harmonic transition-state theory on rev-vdW-DF2 run on reaction Ru(cymene)(tmm)* → Ru(CH2C(CH)CH2)(cymene)* + H* on Ru(0001) precovered with 1.9 tmm per nm², 1.59 nm² cell, cymene: p-cymene, tmm: trimethylenemethane (remark: this method missed its lab check on clean surfaces' barriers; the barrier may be too low, as DFT didn't follow the whole path; may be too fast, as any rise to the separated fragments isn't counted) finished: log10 of the forward rate constant in s⁻¹ at 200 °C = 10.0, log10 of the forward rate constant in s⁻¹ at 300 °C = 10.3, log10 of the forward rate constant in s⁻¹ at 400 °C = 10.5
harmonic transition-state theory on rev-vdW-DF2 run on the reaction Mo(C6H6)2* → Mo(cyclo[CCHCHCHCHCH])(C6H6)* + H* on Si-terminated Mo5Si3(110) (remark: this method missed its lab check on barriers) finished: log10 of the forward rate constant in s⁻¹ at 200 °C = 6.5, log10 of the forward rate constant in s⁻¹ at 300 °C = 7.6, log10 of the forward rate constant in s⁻¹ at 400 °C = 8.3, common logarithm of the rate constant of the back reaction in s⁻¹ per site, at 300 °C and unit coverages = -10.1, log₁₀ of the surface reaction probability per collision from the gas phase at 300 °C = -0.3
harmonic transition-state theory on optB88-vdW//rev-vdW-DF2 run on reaction MoH2Cp2* → MoHCp2* + H* on Mo(321) precovered with 10.8 H per nm², 1.67 nm² cell (remark: the same calculation in rev-vdW-DF2 missed its lab check on clean surfaces' barriers; an adsorbate's ring lies on the surface, and has nearly left its metal; may be too fast, as any rise to the separated fragments isn't counted) finished: log10 of the forward rate constant in s⁻¹ at 200 °C = 12.1, log10 of the forward rate constant in s⁻¹ at 300 °C = 12.2, log10 of the forward rate constant in s⁻¹ at 400 °C = 12.2
harmonic transition-state theory on optB88-vdW//rev-vdW-DF2 run on surface step H2* + Br* → HBr* + H* on Si-terminated HfSi(210) (axes b < c < a) (remark: the same calculation in rev-vdW-DF2 missed its lab check on barriers; probably too high; no saddle, and the path may rise further) finished: lg(kf/s⁻¹) at 200 °C, site-normalised, unit coverages = -7.4, lg(kf/s⁻¹) at 300 °C, site-normalised, unit coverages = -3.6, lg(kf/s⁻¹) at 400 °C, site-normalised, unit coverages = -1.0, common logarithm of the rate constant of the back reaction in s⁻¹ per site, at 300 °C and unit coverages = 9.0
harmonic transition-state theory on rev-vdW-DF2 run on CH2* → CH* + H* on Al/Ru-terminated RuAl(110) (remark: this method missed its lab check on barriers) finished: log10 of the forward rate constant in s⁻¹ at 200 °C = 11.9, log10 of the forward rate constant in s⁻¹ at 300 °C = 12.1, log10 of the forward rate constant in s⁻¹ at 400 °C = 12.3, common logarithm of the rate constant of the back reaction in s⁻¹ per site, at 300 °C and unit coverages = 5.4
harmonic transition-state theory on optB88-vdW//rev-vdW-DF2 run on Al(CH3)2Cl* → Al(CH3)Cl* + CH3* over Al3Sc(111) terminated by Al and Sc, I precoverage 5.2 nm⁻², 1.16 nm² cell (remark: the same calculation in rev-vdW-DF2 missed its lab check on clean surfaces' barriers; the layer rearranges into a higher form than its reference, and a lower one may exist; may be too fast, as any rise to the separated fragments isn't counted) finished: log10 of the forward rate constant in s⁻¹ at 200 °C = 2.6, log10 of the forward rate constant in s⁻¹ at 300 °C = 4.2, log10 of the forward rate constant in s⁻¹ at 400 °C = 5.3
harmonic transition-state theory on optB88-vdW//rev-vdW-DF2 run on reaction HfHCpN* → HfHN* + (Cp)* on Hf/N-terminated HfN(100) (remark: the same calculation in rev-vdW-DF2 missed its lab check on barriers; DFT didn't follow the whole path) finished: log10 of the forward rate constant in s⁻¹ at 200 °C = -2.4, log10 of the forward rate constant in s⁻¹ at 300 °C = 0.3, log10 of the forward rate constant in s⁻¹ at 400 °C = 2.2, common logarithm of the rate constant of the back reaction in s⁻¹ per site, at 300 °C and unit coverages = 6.3
harmonic transition-state theory on rev-vdW-DF2 run on the reaction CHCHCCHC* → CHCCHC* + CH* on Rh(100) (remark: this method missed its lab check on barriers) finished: log10 of the forward rate constant in s⁻¹ at 200 °C = 4.0, log10 of the forward rate constant in s⁻¹ at 300 °C = 5.7, log10 of the forward rate constant in s⁻¹ at 400 °C = 6.8, common logarithm of the rate constant of the back reaction in s⁻¹ per site, at 300 °C and unit coverages = -0.8
harmonic transition-state theory on optB88-vdW//rev-vdW-DF2 run on cyclo[C(CH2C)CHCHCHCH]_ad → CHCHCHCHCCH2C_ad on the (100) surface of Ir (remark: the same calculation in rev-vdW-DF2 missed its lab check on barriers) finished: log10 of the forward rate constant in s⁻¹ at 200 °C = 1.2, log10 of the forward rate constant in s⁻¹ at 300 °C = 3.2, log10 of the forward rate constant in s⁻¹ at 400 °C = 4.7, log10(k_rev/s⁻¹) at 300 °C = 6.4
harmonic transition-state theory on RPBE//rev-vdW-DF2 run on the reaction Ni(CH3)Cl* + H* → NiCl* + CH4* on Ni(111) (remark: the saddle is only one stage's, and another may be higher; DFT didn't follow the whole path) finished: lg(kf/s⁻¹) at 200 °C, site-normalised, unit coverages = 9.4, lg(kf/s⁻¹) at 300 °C, site-normalised, unit coverages = 10.2, lg(kf/s⁻¹) at 400 °C, site-normalised, unit coverages = 10.7, common logarithm of the rate constant of the back reaction in s⁻¹ per site, at 300 °C and unit coverages = 6.7
harmonic transition-state theory on optB88-vdW//rev-vdW-DF2 run on the reaction TiCpCl2* → TiCl2* + (Cp)* on Si/Ti-terminated Ti5Si3(0001) (remark: the same calculation in rev-vdW-DF2 missed its lab check on barriers; the program warned about an electronic state; an adsorbate's ring lies on the surface, and has nearly left its metal) finished: log10 of the forward rate constant in s⁻¹ at 200 °C = 5.7, log10 of the forward rate constant in s⁻¹ at 300 °C = 6.9, log10 of the forward rate constant in s⁻¹ at 400 °C = 7.8
harmonic transition-state theory on RPBE//rev-vdW-DF2 run on Si2Cl6* → SiCl2SiCl3* + Cl* on tetragonal MoSi2(112), Si-terminated, 1.8 C6H6 nm⁻² precoverage, 1.65 nm² cell (remark: may be too fast, as any rise to the separated fragments isn't counted; the reactant is unbound in this method, so this means little) finished: log10 of the forward rate constant in s⁻¹ at 200 °C = 3.9, log10 of the forward rate constant in s⁻¹ at 300 °C = 5.4, log10 of the forward rate constant in s⁻¹ at 400 °C = 6.4
harmonic transition-state theory on optB88-vdW//rev-vdW-DF2 run on AlH(CH3)(ads) → Al(CH3)(ads) + H(ads) on Al-terminated NiAl(100) (remark: the same calculation in rev-vdW-DF2 missed its lab check on barriers) finished: log10 of the forward rate constant in s⁻¹ at 200 °C = 9.7, log10 of the forward rate constant in s⁻¹ at 300 °C = 10.3, log10 of the forward rate constant in s⁻¹ at 400 °C = 10.8, common logarithm of the rate constant of the back reaction in s⁻¹ per site, at 300 °C and unit coverages = 7.3
harmonic transition-state theory on r2SCAN+rVV10//rev-vdW-DF2 run on reaction AlI* + H* → Al* + HI* on Al/Cu-terminated θ-CuAl2(101) (remark: the same calculation in rev-vdW-DF2 missed its lab check on barriers; only an estimate, as no saddle converged) finished: lg(kf/s⁻¹) at 200 °C, site-normalised, unit coverages = -7.7, lg(kf/s⁻¹) at 300 °C, site-normalised, unit coverages = -4.0, lg(kf/s⁻¹) at 400 °C, site-normalised, unit coverages = -1.4, common logarithm of the rate constant of the back reaction in s⁻¹ per site, at 300 °C and unit coverages = 10.1
harmonic transition-state theory on r2SCAN+rVV10//rev-vdW-DF2 run on the reaction CCHCHCO* → CCHCHC* + O* on Pt(111) (remark: the same calculation in rev-vdW-DF2 missed its lab check on barriers) finished: log10 of the forward rate constant in s⁻¹ at 200 °C = -13.1, log10 of the forward rate constant in s⁻¹ at 300 °C = -8.6, log10 of the forward rate constant in s⁻¹ at 400 °C = -5.5, common logarithm of the rate constant of the back reaction in s⁻¹ per site, at 300 °C and unit coverages = -4.1
harmonic transition-state theory on r2SCAN+rVV10//rev-vdW-DF2 run on on-surface decomposition of Al(N(CH3)2)3Cl* to Al(N(CH3)2)3* and Cl* on D0₂₃ ZrAl3(110) with Al termination (remark: the same calculation in rev-vdW-DF2 missed its lab check on barriers) finished: log10 of the forward rate constant in s⁻¹ at 200 °C = 6.3, log10 of the forward rate constant in s⁻¹ at 300 °C = 7.7, log10 of the forward rate constant in s⁻¹ at 400 °C = 8.7, common logarithm of the rate constant of the back reaction in s⁻¹ per site, at 300 °C and unit coverages = 2.7
harmonic transition-state theory on r2SCAN+rVV10//rev-vdW-DF2 run on reaction Zn(Me-amd)* → Zn* + Me-amd* on Co(0001), Me-amd: N,N'-dimethylacetamidinate (remark: the same calculation in rev-vdW-DF2 missed its lab check on barriers; the saddle has no imaginary mode on a rigid slab) finished: log10 of the forward rate constant in s⁻¹ at 200 °C = 9.8, log10 of the forward rate constant in s⁻¹ at 300 °C = 10.1, log10 of the forward rate constant in s⁻¹ at 400 °C = 10.3, common logarithm of the rate constant of the back reaction in s⁻¹ per site, at 300 °C and unit coverages = 7.0
harmonic transition-state theory on rev-vdW-DF2 run on the reaction AlH2* → AlH* + H* on Al-terminated Ni2Al3(10-11) (remark: this method missed its lab check on barriers) finished: log10 of the forward rate constant in s⁻¹ at 200 °C = 11.1, log10 of the forward rate constant in s⁻¹ at 300 °C = 11.5, log10 of the forward rate constant in s⁻¹ at 400 °C = 11.8, common logarithm of the rate constant of the back reaction in s⁻¹ per site, at 300 °C and unit coverages = 9.5